crystal  space group  system  method  remark  result
Sc2SbSe  R-3m  -  r²SCAN  -  electronic density of states near the Fermi level (within about 0.2 eV) 0.477 states/eV per atom; ⟨vF⟩ 4.982 10⁵ m/s; G_VRH 47.09 GPa; Young's modulus (Voigt–Reuss–Hill average) 117.1 GPa; elastic stiffness constant C11 132.1 GPa; elastic stiffness constant C12 38.18 GPa
Ta5Cr4  I4/mmm  (110)-plane biaxial strain: -3%, cell clamped out of plane  LAK  -  electronic density of states near the Fermi level (within about 0.2 eV) 0.726 states/eV per atom
VSb2S6  R3  -  SOGGA11  -  electronic density of states near the Fermi level (within about 0.2 eV) 0.396 states/eV per atom
NbRuCoPt  Pmmm  (001)-plane biaxial strain: +3%, cell clamped out of plane  SCAN  -  electronic density of states near the Fermi level (within about 0.2 eV) 0.635 states/eV per atom; ⟨vF⟩ 3.798 10⁵ m/s
WPt5  P4/mmm  on the lattice of CrPt5  TM  doubtful: the average over energy may be far from the value at the Fermi level itself, and can even change the other way  electronic density of states near the Fermi level (within about 0.2 eV) 1.108 states/eV per atom
Hf2Rh  I4/mmm  -  GGA-PBEsol  -  electronic density of states near the Fermi level (within about 0.2 eV) 0.733 states/eV per atom; ⟨vF⟩ 3.660 10⁵ m/s
Nb5Ni2  I4/mmm  under an applied pressure of 8 GPa  r²SCAN  -  electronic density of states near the Fermi level (within about 0.2 eV) 0.943 states/eV per atom
Mo3Ru2Cu3  R32  -  GGA-PBEsol  -  electronic density of states near the Fermi level (within about 0.2 eV) 0.682 states/eV per atom; G_VRH 79.89 GPa; Young's modulus (Voigt–Reuss–Hill average) 215.0 GPa; elastic stiffness constant C11 359.4 GPa; elastic stiffness constant C12 166.1 GPa; elastic stiffness constant C13 182.7 GPa
PrMo2Si2C  P4/mmm  -  vdW-DF3-opt1  -  electronic density of states near the Fermi level (within about 0.2 eV) 0.517 states/eV per atom
FeCo4Mn  P6/mmm  -  rVV10  -  electronic density of states near the Fermi level (within about 0.2 eV) 1.336 states/eV per atom; DOS spin polarization near EF -43.62 %; maximum spin magnetic moment on a single atom 2.736 μ_B; magnetocrystalline anisotropy energy (positive for an easy axis) -0.019 meV/atom; magnetocrystalline anisotropy energy per unit volume (positive values favor an easy axis) -0.265 MJ/m³; element-resolved orbital moment for the most magnetic element 0.023 μ_B
MoAg4  I4/m  -  LAK  -  electronic density of states near the Fermi level (within about 0.2 eV) 0.398 states/eV per atom; DOS spin polarization near EF -5.21 %; maximum spin magnetic moment on a single atom 3.010 μ_B
2H-niobium diselenide  P6_3/mmc  uniaxial [1-100] strain of +1.5%  r²SCAN+D3(BJ)  -  electronic density of states near the Fermi level (within about 0.2 eV) 0.938 states/eV per atom; energy relative to the unstrained structure 1.984 meV/atom; uniaxial stress (tension positive) 1.935 GPa